VNbCN in P3m1 / PET-OMat-S (machine-learned potential) / VRH shear modulus G: 129.2 GPa / Young's modulus E in the Hill approximation: 337.7 GPa / C11: 496.5 GPa / C12: 181.5 GPa / C13: 180.9 GPa / C33: 541.2 GPa
GaAlAs2 in P3m1 / HSE06@PBE / computed direct gap Eg,dir: 1.311 eV
PbSnSbF in Amm2, #38 / rev-vdW-DF2 / a: 3.371 angstrom / unit cell dimension b: 4.087 angstrom / c lattice constant: 15.49 angstrom / volumetric mass density: 7.262 g/cm^3 / nearest-neighbor distance averaged over all atoms: 2.869 angstrom
Ga₂AlP₃ in I4̄m2, #119 / DFT (PBE) / VRH shear modulus G: 49.70 GPa / Young's modulus E in the Hill approximation: 123.1 GPa / C11: 153.8 GPa / C12: 26.76 GPa / C13: 55.15 GPa
cubic PbZrO3 in Pm-3m / PBE+SOC / computed band gap Eg: 2.13 eV
Ca3Ag3SbPAs in P-6, +1% biaxial strain in the (0001) plane / rSCAN / strain energy per atom: 1.587 meV/atom / average of the two in-plane principal stresses (tension taken as positive): 1.100 GPa
Mo₂CoS₄ in C2/m, #12, +1% biaxial strain in the (001) plane / MACE-MPA-0 (machine-learned potential) / strain energy per atom: 1.692 meV/atom / average of the two in-plane principal stresses (tension taken as positive): 1.706 GPa
CaPd₅ in P6/mmm, #191, -1.6% biaxial strain in the (0001) plane / DFT (PBEsol) / lowest optical-branch frequency at the BZ center (negative for an imaginary mode): 43.18 cm-1